{"compound": "ZnKSbS₃", "space_group": "P2₁/m, No. 11", "method": "r2SCAN+rVV10", "n(Sb 5p) per atom summed over filled states": 2.3, "n(S 3p) per atom summed over filled states": 4.9, "S 3p-band center vs. VBM (occupied states) [eV]": -2.16}
{"compound": "InSr₂SbSe₅", "space_group": "Cmc2₁, No. 36", "method": "r2SCAN+rVV10", "n(In 5s) per atom summed over filled states": 1.0, "In 5s-band center vs. VBM (occupied states) [eV]": -6.48, "n(In 5p) per atom summed over filled states": 1.6, "n(Sb 5s) per atom summed over filled states": 1.9, "Sb 5s-band center vs. VBM (occupied states) [eV]": -8.20, "n(Sb 5p) per atom summed over filled states": 2.4}
{"compound": "RhCuNaCl₆", "space_group": "C2/c, No. 15", "method": "r2SCAN+U", "n(Cu 3d) per atom summed over filled states": 9.3, "Cu 3d-band center vs. VBM (occupied states) [eV]": -3.91, "n(Rh 4d) per atom summed over filled states": 7.6, "Rh 4d-band center vs. VBM (occupied states) [eV]": -2.15, "n(Cl 3p) per atom summed over filled states": 5.4, "Cl 3p-band center vs. VBM (occupied states) [eV]": -2.71}
{"compound": "bixbyite Al₂O₃", "space_group": "Ia3̄, No. 206", "method": "r2SCAN meta-GGA", "n(Al 3p) per atom summed over filled states": 0.7, "Al 3p-band center vs. VBM (occupied states) [eV]": -3.57, "n(O 2p) per atom summed over filled states": 5.2, "O 2p-band center vs. VBM (occupied states) [eV]": -2.48}
{"compound": "Ga₂Y₂Ge", "space_group": "C2/m, No. 12", "method": "r2SCAN meta-GGA", "n(Ge 4s) per atom summed over filled states": 1.2, "barycentre of the filled part of the Ge 4s band referenced to the Fermi energy [eV]": -9.34, "n(Ge 4p) per atom summed over filled states": 2.9, "barycentre of the filled part of the Ge 4p band referenced to the Fermi energy [eV]": -3.34}
{"compound": "Pd₅Ni₂La₅", "space_group": "C2/m, No. 12", "method": "r2SCAN meta-GGA", "n(Pd 4d) per atom summed over filled states": 9.2, "barycentre of the filled part of the Pd 4d band referenced to the Fermi energy [eV]": -3.34}
{"compound": "BiY₆P₂Se₃", "space_group": "C2/m, No. 12", "method": "r2SCAN+rVV10", "n(Y 4d) per atom summed over filled states": 2.1, "n(Bi 6s) per atom summed over filled states": 1.5, "barycentre of the filled part of the Bi 6s band referenced to the Fermi energy [eV]": -11.48, "n(Bi 6p) per atom summed over filled states": 3.8, "barycentre of the filled part of the Bi 6p band referenced to the Fermi energy [eV]": -2.75, "n(P 3p) per atom summed over filled states": 4.0}
{"compound": "LaPTe", "space_group": "P21/m", "method": "r2SCAN+rVV10", "n(Te 5s) per atom summed over filled states": 1.7, "barycentre of the filled part of the Te 5s band referenced to the Fermi energy [eV]": -10.29, "n(Te 5p) per atom summed over filled states": 4.4, "barycentre of the filled part of the Te 5p band referenced to the Fermi energy [eV]": -1.93}
{"compound": "La2Ir4GeAs3", "space_group": "P-4m2", "method": "r2SCAN meta-GGA", "n(Ge 4s) per atom summed over filled states": 1.4, "barycentre of the filled part of the Ge 4s band referenced to the Fermi energy [eV]": -9.31, "n(Ge 4p) per atom summed over filled states": 2.7, "barycentre of the filled part of the Ge 4p band referenced to the Fermi energy [eV]": -3.89, "n(As 4s) per atom summed over filled states": 1.5, "barycentre of the filled part of the As 4s band referenced to the Fermi energy [eV]": -12.35}
{"compound": "Fe₄Zr₂ScGe₄", "space_group": "Immm, No. 71", "method": "r2SCAN meta-GGA", "n(Ge 4s) per atom summed over filled states": 1.4, "barycentre of the filled part of the Ge 4s band referenced to the Fermi energy [eV]": -9.49, "n(Ge 4p) per atom summed over filled states": 3.2, "barycentre of the filled part of the Ge 4p band referenced to the Fermi energy [eV]": -3.51}
{"compound": "Au₂Si", "space_group": "Pna2₁, No. 33", "method": "r2SCAN meta-GGA", "n(Au 5d) per atom summed over filled states": 9.6, "barycentre of the filled part of the Au 5d band referenced to the Fermi energy [eV]": -5.08, "n(Si 3p) per atom summed over filled states": 3.0, "barycentre of the filled part of the Si 3p band referenced to the Fermi energy [eV]": -4.13}
{"compound": "Re₂Gd₂Si₂B", "space_group": "C2/m, No. 12", "method": "r2SCAN meta-GGA", "n(Gd 5d) per atom summed over filled states": 2.1, "barycentre of the filled part of the Gd 5d band referenced to the Fermi energy [eV]": -2.80, "n(Gd 4f) per atom summed over filled states": 7.0, "barycentre of the filled part of the Gd 4f band referenced to the Fermi energy [eV]": -5.08, "n(Re 5d) per atom summed over filled states": 6.0, "barycentre of the filled part of the Re 5d band referenced to the Fermi energy [eV]": -2.97}
{"compound": "Fe₂CdAsO₄", "space_group": "C2/c, No. 15", "method": "r2SCAN+U", "n(As 4p) per atom summed over filled states": 2.1, "As 4p-band center vs. VBM (occupied states) [eV]": -4.53, "n(O 2p) per atom summed over filled states": 5.1, "O 2p-band center vs. VBM (occupied states) [eV]": -4.64}
{"compound": "In₂IrMgBa", "space_group": "P4/mmm, No. 123", "method": "r2SCAN meta-GGA", "n(Ba 5p) per atom summed over filled states": 5.9, "barycentre of the filled part of the Ba 5p band referenced to the Fermi energy [eV]": -14.38, "n(Ir 5d) per atom summed over filled states": 8.3, "barycentre of the filled part of the Ir 5d band referenced to the Fermi energy [eV]": -2.93, "n(In 5s) per atom summed over filled states": 1.4, "barycentre of the filled part of the In 5s band referenced to the Fermi energy [eV]": -5.79}
{"compound": "SrIrGa2", "space_group": "Pmmn", "method": "r2SCAN meta-GGA", "n(Ir 5d) per atom summed over filled states": 8.2, "barycentre of the filled part of the Ir 5d band referenced to the Fermi energy [eV]": -2.61, "n(Ga 4s) per atom summed over filled states": 1.2, "barycentre of the filled part of the Ga 4s band referenced to the Fermi energy [eV]": -6.72, "n(Ga 4p) per atom summed over filled states": 2.3, "barycentre of the filled part of the Ga 4p band referenced to the Fermi energy [eV]": -3.28}
{"compound": "Sr₃Si₅", "space_group": "Cmcm, No. 63", "method": "r2SCAN meta-GGA", "n(Si 3p) per atom summed over filled states": 3.2, "barycentre of the filled part of the Si 3p band referenced to the Fermi energy [eV]": -3.14}